Computed values

| Formula | Symmetry | Functional | CBM effective mass [m_e] |
|---|---|---|---|
| PdFe2RbCl8 | C2/m, no. 12 | r²SCAN+U+rVV10 | 7.20 |
| CrMg2LaN4 | Pmn21, no. 31 | r²SCAN | 2.30 |
| ScCeRb2S4 | P2/m, no. 10 | r²SCAN+rVV10 | 0.79 |
| Ga2Na2SeS2 | C2/m, no. 12 | r²SCAN | 0.33 |
| ZnLuRbTe2S | Cmcm, no. 63 | r²SCAN+rVV10 | 0.46 |
| CaLaCuSe2S | Cmcm | r²SCAN | 0.78 |
| Ag2SrTeO6 | P21/c, no. 14 | r²SCAN | 2.10 |
| ordered Rb0.5K0.5EuAs | P4mm, no. 99 | r²SCAN+rVV10 | 0.80 |
| SrAgKCl4 | P21/m, no. 11 | r²SCAN+rVV10 | 0.49 |
| U2BaLi2S7 | I4/mmm, no. 139 | r²SCAN | 6.80 |
| InSnBr2F | P21/m | r²SCAN+rVV10 | 0.40 |
| C4H14N2O10S2V | P-1, no. 2 | r²SCAN+U+rVV10 | 7.60 |
| NH4H2PO2 | Cmme, no. 67 | r²SCAN+rVV10 | 0.86 |
| Ba5B3O9Br | C2221, no. 20 | r²SCAN | 0.63 |
| Pd2CoO6 | P-31m, no. 162 | r²SCAN+U+rVV10 | 1.70 |
| Rb3NbPoSe3 | R3m | r²SCAN+rVV10 | 1.40 |
| HfCr3GaSe8 | R3m, no. 160 | r²SCAN | 0.32 |
| K2MgSe2O6 | R-3m, no. 166 | r²SCAN | 2.60 |
| SnCo4S8 | F-43m, no. 216 | r²SCAN | 0.40 |
| FeNa2AtO6 | P21/c, no. 14 | r²SCAN+U | 0.69 |
| Lu2BaK7B15O30 | R32, no. 155 | r²SCAN | 0.64 |
| Fr3KTe2O6 | P-3m1, no. 164 | r²SCAN+rVV10 | 1.50 |
| Ag3UI2Cl6 | C2/m | r²SCAN+U | 17.00 |
| ordered In0.5Al0.5BO3 | R-3, no. 148 | r²SCAN | 0.65 |